Simulation summary

r²SCAN predicts that Ti3Nb3Sb2 (Pmm2) has a ρλ along the worst axis of 15.6 ×10⁻¹⁶ Ω m².